First-principles data

formula, symmetry, case, functional, remark, result
zinc-blende AlAs, F-43m, "Cr on Al's site, net spin 2 μB at charge +1 and 3 μB at charge 0", DD-r2SCAN, may be a broken-symmetry spin state; such values missed their lab check, "vertical emission energy for radiative electron capture at charge state +1 1.67 eV; vertical defect-to-conduction-band transition energy, initial charge 0 2.06 eV; classical (Franck-Condon) emission energy for radiative hole capture at charge 0 0.29 eV; vertical hole photoionization energy of the defect in charge state +1 0.68 eV"
wurtzite GaN, P63mc, "interstitial Ta, net spin 1 μB at charge +4 and 0 μB at charge +3, in a metastable form at charge +3", HISS, the same atoms are lower as another defect; an unsure charge correction; such values missed their lab check, "vertical emission energy for radiative electron capture at charge state +4 1.28 eV; vertical defect-to-conduction-band transition energy, initial charge +3 4.04 eV; vertical hole photoionization energy of the defect in charge state +4 2.78 eV"